With r2SCAN+rVV10, we obtain for Mo3 Si3 Ti2 (space group Cmcm) a net magnetic moment of 0.00 μB per atom.
Calculations on pyrite-type nickel disulphide (space group Pa-3) with r²SCAN yield a net magnetic moment of 0.00 μB per atom.
Calculations on zirconium (space group P63/mmc) with r²SCAN yield a net magnetic moment of 0.00 μB per atom.
With r2SCAN+rVV10, we obtain for As4 I1 Na1 O6 (space group P6/mmm) a net magnetic moment of 0.00 μB per atom.